{"formula": "CaZrSi2O7", "sg": "C2", "case": "B substituting for Si, 1 in 6", "xc": "r²SCAN", "substitution energy E_sub [eV]": 4.38}
{"formula": "ordered CdS0.25Te0.75", "sg": "Pmm2", "case": "antimony on the cadmium site (Sb_Cd) (next to 4 Te), 1 of 16 replaced", "xc": "PBEsol", "remark": "doubtful", "total magnetization of the cell [μB]": 0.250, "largest atomic spin magnetic moment [μB]": 0.082}
{"formula": "SrRhPdP2", "sg": "I-4m2", "case": "zinc on the palladium site (Zn_Pd), 1 of 5 replaced", "xc": "PBEsol", "N(E) within ~0.4 eV of E_F [states/eV per atom]": 0.563}
{"formula": "Cd7Se3Te4", "sg": "P1", "case": "antimony on the selenium site (Sb_Se) (site 2 of 3), 1 of 6 replaced", "xc": "LDA", "calculated maximum gap around the Fermi energy [eV]": 0.355, "calculated energy gap between occupied and unoccupied states [eV]": 0.000}